the gas-phase addition MoOCl4 + HCOOH → Mo(HCOO)(OH)Cl4
functional: ωB97M-V//ωB97X-D3(BJ)
remark: not checked against measurements
298 K activation enthalpy for the singlet channel measured from the separated-reactant asymptote: 105.5 kJ mol⁻¹